Relaxed structures from a DFT study of the reaction O-H* + Ta(NtBu)(NEt2)3 → O-Ta(NtBu)(NEt2)2* + HNEt2 (first ligand exchange) on hydroxylated monoclinic ZrO2(001), with 7.5 bridging OH per nm²

They can include metastable forms and reference structures, such as a clean host or a free molecule. Learned potentials proposed many of the starting structures, and made any amorphous part.

A slab (C16H55N4O72TaZr32), relaxed in r2SCAN+rVV10 with the first 36 atoms held:
180
Lattice="10.2553 0 0 0 10.4642 0 0 0 32.5" pbc="T T F"
H 3.344 1.965 6.001
H 8.471 1.965 6.001
H 3.344 7.197 6
H 8.47 7.197 6.002
O 3.894 1.322 6.456
O 9.021 1.323 6.457
O 3.893 6.554 6.456
O 9.021 6.554 6.457
H 0.603 0.282 6.557
H 5.73 0.278 6.562
H 0.602 5.511 6.561
H 5.73 5.51 6.561
O 4.349 3.903 6.783
O 9.478 3.904 6.783
O 4.349 9.136 6.783
O 9.477 9.136 6.783
O 1.222 0.825 7.076
O 6.349 0.824 7.077
O 1.222 6.057 7.077
O 6.349 6.056 7.077
Zr 3.026 5.014 7.702
Zr 8.153 5.014 7.702
Zr 3.026 10.246 7.702
Zr 8.154 10.246 7.702
Zr 5.121 2.435 7.93
Zr 10.249 2.435 7.93
Zr 5.122 7.667 7.93
Zr 10.249 7.667 7.93
O 1.74 3.493 8.247
O 6.868 3.492 8.246
O 1.74 8.725 8.247
O 6.868 8.724 8.246
O 3.649 1.244 9.036
O 8.777 1.244 9.037
O 3.649 6.476 9.036
O 8.777 6.476 9.037
O 4.07 3.925 9.337
O 9.197 3.925 9.337
O 4.069 9.157 9.339
O 9.197 9.157 9.34
O 0.859 1.641 9.847
O 5.987 1.641 9.847
O 0.859 6.874 9.847
O 5.987 6.874 9.847
Zr 2.497 2.8 10.239
Zr 7.625 2.801 10.24
Zr 2.497 8.032 10.24
Zr 7.624 8.032 10.241
Zr 4.76 0.222 10.675
Zr 9.887 0.222 10.677
Zr 4.757 5.455 10.675
Zr 9.885 5.455 10.676
O 1.314 4.286 10.989
O 6.442 4.287 10.99
O 1.316 9.517 10.992
O 6.443 9.515 10.995
O 3.188 1.335 11.625
O 8.315 1.336 11.63
O 3.186 6.569 11.627
O 8.313 6.569 11.63
O 3.66 3.877 11.916
O 8.786 3.877 11.918
O 3.661 9.109 11.924
O 8.79 9.109 11.927
O 0.399 0.919 12.571
O 5.527 0.919 12.57
O 0.396 6.153 12.572
O 5.525 6.155 12.573
Zr 2.092 4.993 12.872
Zr 7.221 4.994 12.874
Zr 2.095 10.225 12.877
Zr 7.222 10.224 12.88
Zr 4.348 2.423 13.305
Zr 9.47 2.419 13.31
Zr 4.349 7.658 13.315
Zr 9.477 7.656 13.317
O 0.881 3.542 13.674
O 6.013 3.541 13.671
O 0.891 8.771 13.679
O 6.016 8.776 13.686
O 2.772 1.302 14.217
O 7.89 1.296 14.226
O 2.772 6.531 14.221
O 7.896 6.529 14.228
O 3.212 3.989 14.492
O 8.342 3.984 14.498
O 3.22 9.226 14.51
O 8.347 9.218 14.516
O 5.062 1.779 15.331
O 10.184 1.772 15.324
O 5.066 7.016 15.342
O 10.205 6.996 15.338
Zr 1.718 2.769 15.596
Zr 6.839 2.785 15.605
Zr 1.724 8.012 15.613
Zr 6.845 8.016 15.617
Zr 3.797 0.231 15.871
Zr 8.927 0.225 15.874
Zr 3.812 5.442 15.851
Zr 8.934 5.446 15.855
O 0.512 4.424 16.4
O 5.69 4.495 16.358
O 0.51 9.649 16.398
O 5.642 9.664 16.409
O 2.353 1.246 16.749
O 7.545 1.301 16.78
H 1.144 5.026 16.838
H 6.311 5.131 16.773
O 2.463 6.535 16.781
O 7.583 6.535 16.793
H 1.132 10.288 16.808
H 6.259 10.27 16.864
O 3.02 3.827 17.011
O 8.106 3.874 17.081
O 2.982 9.109 17.089
O 8.087 9.119 17.101
H 8.679 3.222 17.496
H 3.567 8.46 17.492
H 8.652 8.467 17.524
H 3.233 3.452 17.876
H 0.411 1.409 18.195
H 5.356 1.396 18.232
H 3.704 0.864 18.628
H 5.561 3.77 18.615
H 9.162 0.627 18.802
H 1.26 5.889 18.876
C 9.976 1.321 19.038
C 4.654 1.193 19.058
H 0.7 4.239 19.078
H 9.536 2.302 19.235
H 1.809 9.986 19.161
H 4.242 6.318 19.306
H 2.796 7.333 19.327
H 5.354 9.628 19.31
H 7.21 2.156 19.51
C 1.01 5.129 19.63
C 5.477 3.438 19.659
N 4.409 2.44 19.777
H 0.34 9.203 19.771
C 5.203 0.06 19.919
H 9.231 5.828 19.853
H 7.564 3.796 20.042
C 3.55 6.861 19.958
C 1.117 9.939 20.004
C 6.848 2.976 20.132
H 5.179 4.33 20.228
C 0.496 0.85 20.277
H 6.156 0.32 20.382
N 2.205 4.78 20.388
C 10.1 5.618 20.484
H 4.104 7.65 20.472
N 1.535 1.797 20.561
H 4.487 10.287 20.71
Ta 2.839 2.956 20.904
H 1.666 9.596 20.885
C 2.915 5.914 20.973
H 0.088 6.535 21.025
H 6.825 2.638 21.171
H 9.819 4.854 21.215
H 8.997 0.022 21.259
C 9.783 0.755 21.462
H 9.312 1.723 21.646
H 3.7 5.524 21.636
H 2.248 6.488 21.634
H 0.064 0.453 22.364
H 5.177 3.688 22.408
H 5.487 1.245 22.807
N 3.287 2.909 22.855
H 0.568 2.925 22.975
C 4.663 3.193 23.242
C 5.457 1.953 23.638
H 6.482 2.214 23.912
C 1.071 3.156 23.915
H 2.31 1.393 23.972
C 2.435 2.485 23.963
H 1.178 4.24 23.986
H 4.669 3.919 24.069
H 4.997 1.453 24.492
H 0.436 2.811 24.734
H 2.931 2.748 24.907

A slab (C16H55N4O72TaZr32), relaxed in r2SCAN+rVV10 with the first 36 atoms held:
180
Lattice="10.2553 0 0 0 10.4642 0 0 0 32.5" pbc="T T F"
H 3.344 1.965 6.001
H 8.471 1.965 6.001
H 3.344 7.197 6
H 8.47 7.197 6.002
O 3.894 1.322 6.456
O 9.021 1.323 6.457
O 3.893 6.554 6.456
O 9.021 6.554 6.457
H 0.603 0.282 6.557
H 5.73 0.278 6.562
H 0.602 5.511 6.561
H 5.73 5.51 6.561
O 4.349 3.903 6.783
O 9.478 3.904 6.783
O 4.349 9.136 6.783
O 9.477 9.136 6.783
O 1.222 0.825 7.076
O 6.349 0.824 7.077
O 1.222 6.057 7.077
O 6.349 6.056 7.077
Zr 3.026 5.014 7.702
Zr 8.153 5.014 7.702
Zr 3.026 10.246 7.702
Zr 8.154 10.246 7.702
Zr 5.121 2.435 7.93
Zr 10.249 2.435 7.93
Zr 5.122 7.667 7.93
Zr 10.249 7.667 7.93
O 1.74 3.493 8.247
O 6.868 3.492 8.246
O 1.74 8.725 8.247
O 6.868 8.724 8.246
O 3.649 1.244 9.036
O 8.777 1.244 9.037
O 3.649 6.476 9.036
O 8.777 6.476 9.037
O 4.069 3.926 9.338
O 9.198 3.925 9.336
O 4.069 9.157 9.339
O 9.197 9.157 9.339
O 0.859 1.642 9.849
O 5.987 1.642 9.847
O 0.858 6.875 9.848
O 5.986 6.874 9.848
Zr 2.497 2.801 10.24
Zr 7.625 2.801 10.239
Zr 2.496 8.033 10.241
Zr 7.624 8.033 10.24
Zr 4.76 0.223 10.676
Zr 9.887 0.222 10.676
Zr 4.756 5.456 10.676
Zr 9.886 5.454 10.675
O 1.316 4.288 10.989
O 6.441 4.288 10.989
O 1.317 9.52 10.991
O 6.444 9.518 10.992
O 3.186 1.337 11.629
O 8.315 1.337 11.627
O 3.185 6.571 11.628
O 8.314 6.569 11.629
O 3.659 3.878 11.921
O 8.787 3.877 11.914
O 3.662 9.111 11.924
O 8.79 9.109 11.924
O 0.396 0.915 12.575
O 5.526 0.919 12.57
O 0.394 6.148 12.575
O 5.522 6.154 12.575
Zr 2.092 4.991 12.876
Zr 7.22 4.994 12.87
Zr 2.094 10.225 12.878
Zr 7.223 10.226 12.878
Zr 4.345 2.42 13.309
Zr 9.471 2.423 13.309
Zr 4.35 7.662 13.314
Zr 9.476 7.656 13.313
O 0.888 3.536 13.673
O 6.008 3.541 13.67
O 0.897 8.762 13.671
O 6.02 8.775 13.681
O 2.765 1.301 14.225
O 7.893 1.298 14.221
O 2.775 6.528 14.222
O 7.894 6.533 14.224
O 3.217 3.984 14.503
O 8.339 3.987 14.485
O 3.22 9.227 14.511
O 8.35 9.221 14.512
O 5.055 1.779 15.332
O 10.178 1.785 15.335
O 5.064 7.025 15.343
O 10.206 7 15.336
Zr 1.719 2.766 15.606
Zr 6.833 2.787 15.601
Zr 1.725 8.011 15.608
Zr 6.847 8.019 15.614
Zr 3.821 5.444 15.848
Zr 8.933 5.448 15.845
Zr 3.791 0.231 15.879
Zr 8.924 0.229 15.871
O 0.515 4.437 16.387
O 5.698 4.499 16.361
O 0.517 9.66 16.375
O 5.642 9.669 16.402
O 2.353 1.243 16.767
O 7.519 1.288 16.765
H 1.152 5.067 16.781
H 6.317 5.126 16.79
O 2.463 6.528 16.783
O 7.588 6.537 16.79
H 1.136 10.304 16.785
H 6.259 10.295 16.836
O 3.029 3.827 17.009
O 8.129 3.866 17.056
O 2.979 9.1 17.091
O 8.091 9.117 17.096
H 8.708 3.225 17.48
H 3.569 8.447 17.479
H 8.663 8.463 17.508
H 3.024 3.644 17.956
H 0.092 1.286 18.19
H 4.916 1.165 18.4
H 8.864 0.478 18.811
H 5.606 3.717 18.779
H 1.48 5.545 18.833
H 6.769 2.402 18.909
H 0.809 3.93 18.997
H 1.458 9.736 19.033
C 9.685 1.155 19.055
H 3.597 0.282 19.176
H 3.218 6.72 19.187
H 5.641 9.363 19.162
H 9.256 2.13 19.306
C 4.559 0.757 19.367
C 6.272 3.196 19.469
H 4.563 5.615 19.516
C 1.118 4.811 19.564
H 9.389 5.665 19.552
H 10.243 8.998 19.701
H 7.042 3.899 19.795
C 0.804 9.698 19.906
C 5.571 10.196 19.865
H 6.572 0.158 19.958
C 3.833 6.286 19.978
C 0.253 0.627 20.236
N 4.325 1.851 20.295
C 10.155 5.384 20.282
N 2.219 4.409 20.439
N 1.344 1.522 20.477
H 4.378 7.097 20.468
C 5.506 2.639 20.654
H 1.383 9.318 20.752
H 5.268 9.808 20.841
H 0.144 6.277 20.862
H 9.72 4.645 20.959
C 2.976 5.532 20.993
Ta 2.655 2.56 21.087
H 6.184 2.041 21.282
H 5.175 3.469 21.3
H 8.789 10.292 21.307
C 9.602 0.54 21.471
H 2.292 6.241 21.481
H 9.164 1.517 21.692
H 3.619 5.153 21.798
H 10.182 0.218 22.339
H 0.251 3.215 22.618
H 3.397 10.223 22.922
H 4.834 1.79 23.047
N 2.855 2.47 23.098
H 1.14 4.61 23.243
C 0.717 3.64 23.511
C 3.952 1.702 23.685
C 3.642 0.219 23.882
C 1.783 2.707 24.054
H 10.186 3.796 24.252
H 4.502 10.161 24.306
H 1.307 1.764 24.36
H 2.796 0.069 24.555
H 4.223 2.154 24.651
H 2.217 3.143 24.968

A slab (C16H55N4O72TaZr32), relaxed in r2SCAN+rVV10 with the first 36 atoms held:
180
Lattice="10.2553 0 0 0 10.4642 0 0 0 32.5" pbc="T T F"
H 3.344 1.965 6.001
H 8.471 1.965 6.001
H 3.344 7.197 6
H 8.47 7.197 6.002
O 3.894 1.322 6.456
O 9.021 1.323 6.457
O 3.893 6.554 6.456
O 9.021 6.554 6.457
H 0.603 0.282 6.557
H 5.73 0.278 6.562
H 0.602 5.511 6.561
H 5.73 5.51 6.561
O 4.349 3.903 6.783
O 9.478 3.904 6.783
O 4.349 9.136 6.783
O 9.477 9.136 6.783
O 1.222 0.825 7.076
O 6.349 0.824 7.077
O 1.222 6.057 7.077
O 6.349 6.056 7.077
Zr 3.026 5.014 7.702
Zr 8.153 5.014 7.702
Zr 3.026 10.246 7.702
Zr 8.154 10.246 7.702
Zr 5.121 2.435 7.93
Zr 10.249 2.435 7.93
Zr 5.122 7.667 7.93
Zr 10.249 7.667 7.93
O 1.74 3.493 8.247
O 6.868 3.492 8.246
O 1.74 8.725 8.247
O 6.868 8.724 8.246
O 3.649 1.244 9.036
O 8.777 1.244 9.037
O 3.649 6.476 9.036
O 8.777 6.476 9.037
O 4.069 3.925 9.337
O 9.197 3.925 9.338
O 4.069 9.157 9.338
O 9.196 9.157 9.34
O 0.859 1.64 9.846
O 5.988 1.641 9.846
O 0.859 6.873 9.846
O 5.987 6.873 9.846
Zr 2.497 2.801 10.239
Zr 7.624 2.801 10.241
Zr 2.497 8.032 10.241
Zr 7.623 8.032 10.242
Zr 4.76 0.222 10.676
Zr 9.887 0.223 10.676
Zr 4.758 5.456 10.675
Zr 9.885 5.456 10.675
O 1.314 4.286 10.99
O 6.441 4.286 10.991
O 1.316 9.517 10.992
O 6.443 9.516 10.995
O 3.189 1.336 11.625
O 8.315 1.336 11.63
O 3.187 6.57 11.628
O 8.314 6.569 11.629
O 3.659 3.879 11.918
O 8.786 3.877 11.919
O 3.662 9.11 11.923
O 8.789 9.11 11.928
O 0.4 0.921 12.569
O 5.528 0.921 12.569
O 0.397 6.155 12.571
O 5.527 6.157 12.571
Zr 2.091 4.993 12.874
Zr 7.221 4.994 12.874
Zr 2.094 10.224 12.876
Zr 7.222 10.225 12.881
Zr 4.348 2.424 13.306
Zr 9.471 2.418 13.311
Zr 4.349 7.658 13.314
Zr 9.477 7.657 13.317
O 0.879 3.543 13.675
O 6.011 3.545 13.675
O 0.89 8.772 13.679
O 6.015 8.779 13.687
O 2.772 1.301 14.215
O 7.889 1.297 14.227
O 2.773 6.53 14.221
O 7.896 6.53 14.228
O 3.21 3.987 14.494
O 8.342 3.984 14.5
O 3.22 9.224 14.509
O 8.347 9.219 14.518
O 5.063 1.779 15.33
O 10.187 1.768 15.321
O 5.069 7.012 15.339
O 10.205 6.996 15.336
Zr 1.718 2.769 15.598
Zr 6.839 2.786 15.607
Zr 1.725 8.011 15.612
Zr 6.845 8.016 15.617
Zr 3.799 0.229 15.867
Zr 8.927 0.225 15.877
Zr 3.811 5.443 15.853
Zr 8.934 5.447 15.855
O 0.509 4.42 16.401
O 5.682 4.487 16.374
O 0.509 9.647 16.399
O 5.642 9.665 16.41
O 2.364 1.251 16.75
O 7.545 1.303 16.78
H 6.306 5.121 16.788
O 2.467 6.541 16.781
O 7.583 6.535 16.792
H 1.13 10.274 16.826
H 1.139 5.005 16.864
H 6.259 10.269 16.867
O 3.007 3.837 17.02
O 8.104 3.877 17.085
O 2.981 9.114 17.089
O 8.085 9.12 17.103
H 8.679 3.225 17.497
H 3.563 8.465 17.496
H 8.651 8.47 17.53
H 3.262 3.423 17.854
H 0.345 1.364 18.15
H 5.463 1.472 18.262
H 3.788 0.955 18.594
H 5.649 3.858 18.705
H 9.121 0.614 18.853
H 1.282 5.901 18.876
C 9.945 1.313 19.025
C 4.731 1.262 19.058
H 0.708 4.258 19.117
H 9.52 2.306 19.195
H 1.77 9.96 19.15
H 4.262 6.332 19.323
H 2.815 7.346 19.307
H 5.398 9.683 19.306
H 7.263 2.202 19.607
C 1.021 5.161 19.646
C 5.54 3.497 19.737
N 4.473 2.494 19.801
H 9.246 5.875 19.843
C 5.234 0.109 19.921
H 0.315 9.231 19.86
C 3.564 6.889 19.955
C 1.112 9.965 20.021
C 0.525 0.9 20.246
C 6.896 3.017 20.232
H 7.62 3.832 20.17
H 5.225 4.368 20.331
H 6.171 0.354 20.423
N 1.589 1.843 20.409
N 2.209 4.82 20.421
C 10.112 5.68 20.483
H 4.112 7.691 20.456
H 4.486 10.334 20.682
Ta 2.874 2.989 20.87
H 1.692 9.661 20.895
C 2.919 5.966 20.986
H 0.102 6.613 20.995
H 9.824 4.941 21.235
H 6.847 2.668 21.265
H 9.052 0.195 21.371
C 9.883 0.896 21.49
H 2.244 6.557 21.622
H 9.473 1.894 21.66
H 3.693 5.587 21.666
H 0.208 0.606 22.368
H 5.688 4.343 22.682
H 5.157 1.913 22.815
N 3.305 2.891 22.825
H 1.254 2.949 23.164
C 4.604 2.625 23.438
C 5.468 3.867 23.64
C 2.179 2.907 23.752
H 6.422 3.603 24.105
H 2.221 5.024 24.195
H 2.141 1.958 24.31
H 4.969 4.604 24.27
H 4.446 2.125 24.403
C 2.187 4.075 24.733
H 3.05 4.029 25.4
H 1.288 4.058 25.352

A slab (C16H55N4O72TaZr32), relaxed in r2SCAN+rVV10 with the first 36 atoms held:
180
Lattice="10.2553 0 0 0 10.4642 0 0 0 32.5" pbc="T T F"
H 3.344 1.965 6.001
H 8.471 1.965 6.001
H 3.344 7.197 6
H 8.47 7.197 6.002
O 3.894 1.322 6.456
O 9.021 1.323 6.457
O 3.894 6.554 6.456
O 9.021 6.554 6.456
H 0.603 0.282 6.557
H 5.73 0.278 6.562
H 0.602 5.511 6.561
H 5.73 5.51 6.561
O 4.349 3.903 6.783
O 9.478 3.904 6.783
O 4.349 9.136 6.783
O 9.477 9.136 6.783
O 1.222 0.825 7.076
O 6.349 0.824 7.078
O 1.222 6.057 7.077
O 6.349 6.056 7.077
Zr 3.026 5.014 7.702
Zr 8.153 5.014 7.702
Zr 3.026 10.246 7.702
Zr 8.154 10.246 7.702
Zr 5.121 2.435 7.93
Zr 10.249 2.435 7.93
Zr 5.122 7.667 7.93
Zr 10.249 7.667 7.93
O 1.74 3.493 8.247
O 6.868 3.492 8.246
O 1.74 8.725 8.247
O 6.868 8.724 8.246
O 3.649 1.244 9.036
O 8.777 1.244 9.037
O 3.649 6.476 9.036
O 8.777 6.476 9.036
O 4.071 3.926 9.335
O 9.196 3.925 9.338
O 4.068 9.156 9.34
O 9.196 9.157 9.34
O 0.86 1.64 9.847
O 5.987 1.64 9.847
O 0.858 6.874 9.847
O 5.987 6.873 9.846
Zr 2.498 2.801 10.237
Zr 7.624 2.801 10.241
Zr 2.495 8.032 10.242
Zr 7.625 8.032 10.241
Zr 4.759 0.222 10.675
Zr 9.888 0.223 10.678
Zr 4.758 5.455 10.675
Zr 9.884 5.456 10.676
O 1.312 4.287 10.987
O 6.443 4.289 10.989
O 1.314 9.516 10.997
O 6.441 9.513 10.995
O 3.187 1.335 11.625
O 8.315 1.336 11.629
O 3.186 6.569 11.628
O 8.312 6.57 11.631
O 3.66 3.876 11.907
O 8.787 3.879 11.92
O 3.659 9.11 11.929
O 8.789 9.109 11.927
O 0.399 0.919 12.573
O 5.528 0.919 12.565
O 0.395 6.156 12.573
O 5.524 6.156 12.575
Zr 2.093 4.995 12.868
Zr 7.221 4.994 12.876
Zr 2.094 10.226 12.881
Zr 7.22 10.223 12.878
Zr 4.349 2.423 13.3
Zr 9.472 2.423 13.313
Zr 4.346 7.657 13.319
Zr 9.476 7.658 13.318
O 0.882 3.544 13.673
O 6.017 3.537 13.666
O 0.889 8.775 13.689
O 6.008 8.784 13.692
O 2.776 1.304 14.217
O 7.887 1.294 14.225
O 2.766 6.532 14.223
O 7.897 6.53 14.229
O 3.216 3.99 14.471
O 8.344 3.985 14.501
O 3.218 9.227 14.521
O 8.341 9.214 14.51
O 5.067 1.772 15.326
O 10.181 1.78 15.328
O 5.063 7.015 15.341
O 10.203 7.004 15.349
Zr 1.724 2.774 15.596
Zr 6.844 2.778 15.602
Zr 1.723 8.015 15.622
Zr 6.839 8.017 15.618
Zr 3.811 5.43 15.843
Zr 3.795 0.233 15.879
Zr 8.931 0.219 15.863
Zr 8.927 5.455 15.862
O 5.689 4.479 16.348
O 0.512 4.433 16.4
O 0.512 9.666 16.411
O 5.639 9.661 16.43
O 2.332 1.233 16.743
O 7.581 1.311 16.791
H 1.149 5.072 16.778
H 6.296 5.111 16.786
O 2.462 6.527 16.784
O 7.567 6.535 16.794
H 1.141 10.327 16.784
H 6.255 10.249 16.907
O 3.019 3.82 16.993
O 8.108 3.878 17.083
O 2.983 9.108 17.105
O 8.092 9.118 17.096
H 8.716 3.214 17.423
H 3.583 8.448 17.466
H 8.647 8.464 17.53
H 3.363 3.416 17.84
H 4.931 1.515 18
H 10.241 6.523 18.408
H 0.044 1.251 18.514
H 5.93 3.454 18.648
H 3.482 0.904 18.83
H 0.395 2.933 18.844
H 1.868 4.956 18.79
H 4.365 5.461 18.759
C 4.415 1.451 18.981
H 9.653 5.031 19.183
H 1.605 9.563 19.208
C 0.117 1.986 19.333
H 8.249 2.45 19.309
C 0.021 5.917 19.322
N 4.074 2.823 19.387
H 10.11 9.67 19.432
C 5.287 3.646 19.517
H 5.488 10.133 19.536
C 4.991 5.133 19.596
C 1.474 5.556 19.621
H 5.922 5.703 19.572
H 2.082 6.471 19.606
C 5.318 0.675 19.931
H 6.293 1.149 20.048
C 9.019 2.14 20.018
C 0.811 9.611 19.958
H 9.831 6.522 20.113
N 1.196 1.605 20.238
H 5.868 3.354 20.403
H 8.694 1.193 20.453
H 4.454 5.391 20.513
H 0.814 8.678 20.525
Ta 2.505 3.014 20.721
H 9.084 2.883 20.816
C 1.016 0.319 20.911
H 4.851 0.588 20.914
N 1.689 4.821 20.868
H 1.91 0.145 21.512
H 0.174 0.368 21.617
H 2.765 7.274 21.584
H 0.507 6.149 21.989
C 1.453 5.602 22.08
N 3.094 2.639 22.352
C 2.578 6.579 22.406
H 3.502 6.035 22.61
H 5.692 2.059 22.728
H 1.331 4.904 22.91
H 3.988 0.226 23.146
H 5.362 3.712 23.266
H 2.327 7.171 23.29
C 5.223 2.657 23.511
C 3.726 2.333 23.603
C 3.536 0.845 23.924
H 2.473 0.605 23.981
H 5.727 2.45 24.458
H 3.216 4.241 24.496
C 3.084 3.179 24.709
H 2.014 2.97 24.77
H 4.002 0.592 24.879
H 3.538 2.961 25.679

A slab (C12H44N3O72TaZr32), relaxed in r2SCAN+rVV10 with the first 36 atoms held:
164
Lattice="10.2553 0 0 0 10.4642 0 0 0 32.5" pbc="T T F"
H 3.344 1.965 6.001
H 8.471 1.965 6.001
H 3.344 7.197 6
H 8.47 7.197 6.002
O 3.894 1.322 6.456
O 9.021 1.323 6.457
O 3.893 6.554 6.456
O 9.021 6.554 6.456
H 0.603 0.282 6.557
H 5.73 0.278 6.562
H 0.602 5.511 6.561
H 5.73 5.51 6.561
O 4.349 3.903 6.783
O 9.478 3.904 6.783
O 4.349 9.136 6.783
O 9.477 9.136 6.783
O 1.222 0.825 7.076
O 6.349 0.824 7.077
O 1.222 6.057 7.077
O 6.349 6.056 7.077
Zr 3.026 5.014 7.702
Zr 8.153 5.014 7.702
Zr 3.026 10.246 7.702
Zr 8.154 10.246 7.702
Zr 5.121 2.435 7.93
Zr 10.249 2.435 7.93
Zr 5.122 7.667 7.93
Zr 10.249 7.667 7.93
O 1.74 3.493 8.247
O 6.868 3.492 8.246
O 1.74 8.725 8.247
O 6.868 8.724 8.246
O 3.649 1.244 9.036
O 8.777 1.244 9.037
O 3.649 6.476 9.036
O 8.777 6.476 9.037
O 4.069 3.925 9.343
O 9.197 3.924 9.341
O 4.067 9.157 9.337
O 9.198 9.155 9.336
O 0.866 1.633 9.838
O 5.986 1.644 9.846
O 0.864 6.864 9.838
O 5.986 6.876 9.852
Zr 2.496 2.799 10.24
Zr 7.62 2.806 10.245
Zr 2.495 8.03 10.237
Zr 7.626 8.033 10.24
Zr 4.757 0.224 10.672
Zr 9.886 0.224 10.673
Zr 4.767 5.453 10.683
Zr 9.885 5.456 10.675
O 1.309 4.277 11
O 6.451 4.294 10.996
O 1.302 9.502 11.002
O 6.44 9.516 10.987
O 3.187 1.338 11.625
O 8.315 1.338 11.626
O 3.191 6.573 11.627
O 8.315 6.566 11.632
O 3.657 3.879 11.932
O 8.792 3.882 11.931
O 3.655 9.118 11.917
O 8.784 9.105 11.918
O 0.407 0.939 12.551
O 5.527 0.92 12.562
O 5.522 6.146 12.59
O 0.413 6.171 12.557
Zr 2.09 4.994 12.872
Zr 7.238 5.002 12.905
Zr 2.084 10.225 12.879
Zr 7.22 10.222 12.87
Zr 4.346 2.411 13.31
Zr 9.475 2.425 13.31
Zr 9.456 7.639 13.318
Zr 4.346 7.671 13.298
O 6.031 3.529 13.664
O 0.883 3.563 13.698
O 0.853 8.8 13.719
O 6.007 8.779 13.676
O 2.772 1.282 14.214
O 7.9 1.301 14.213
O 2.764 6.535 14.22
O 7.9 6.536 14.234
O 3.224 3.974 14.527
O 8.376 4.002 14.533
O 3.198 9.208 14.498
O 8.334 9.215 14.492
O 10.226 1.715 15.291
O 5.08 1.756 15.313
O 5.04 7.029 15.328
O 10.196 6.98 15.325
Zr 1.664 2.812 15.627
Zr 6.855 2.774 15.578
Zr 1.686 8.012 15.593
Zr 6.861 7.985 15.607
Zr 3.8 0.228 15.848
Zr 3.826 5.463 15.804
Zr 8.929 0.205 15.852
Zr 9.013 5.408 15.997
O 5.639 4.457 16.333
O 0.498 9.635 16.447
O 5.631 9.658 16.413
O 0.543 4.331 16.483
H 6.273 5.106 16.716
O 7.575 1.272 16.771
O 2.533 1.394 16.798
O 2.323 6.427 16.772
O 7.511 6.473 16.765
H 6.257 10.265 16.855
H 1.108 10.155 16.997
O 8.035 3.808 17.06
O 2.927 9.097 17.055
O 8.108 9.074 17.051
O 3.036 3.988 17.164
H 8.513 3.125 17.537
H 3.53 3.239 17.516
H 8.71 8.468 17.496
H 3.459 8.533 17.623
H 4.643 7.153 17.861
Ta 1.341 5.106 18.297
H 0.332 1.666 18.382
H 9.546 3.027 18.835
H 7.353 5.17 18.836
N 10.013 5.816 18.853
H 5.962 6.729 18.928
C 4.906 6.982 18.911
H 4.296 4.933 18.995
H 7.905 7.668 19.033
C 0.136 2.426 19.168
N 1.265 3.331 19.283
H 3.353 3.107 19.44
H 4.786 7.931 19.439
C 4.072 5.86 19.526
N 2.628 6.084 19.525
H 2.44 1.653 19.743
H 2.683 8.198 19.656
C 7.827 5.1 19.809
C 2.437 2.738 19.916
C 9.034 6.041 19.916
C 8.542 7.49 19.898
H 9.383 8.187 19.871
H 8.129 4.064 19.97
H 9.084 1.074 20.204
C 2.28 7.333 20.204
H 1.2 7.444 20.151
C 9.96 1.687 20.431
H 7.101 5.356 20.586
H 4.422 5.693 20.555
H 0.486 1.022 20.802
H 7.953 7.704 20.795
H 9.695 2.386 21.227
H 10.19 4.778 21.252
C 9.697 5.75 21.277
C 2.558 3.052 21.405
H 2.561 4.135 21.547
H 0.181 6.503 21.54
C 2.743 7.422 21.655
H 3.829 7.479 21.743
H 3.489 2.645 21.809
H 1.727 2.638 21.976
H 8.934 5.743 22.059
H 2.332 8.322 22.118
H 2.402 6.557 22.228
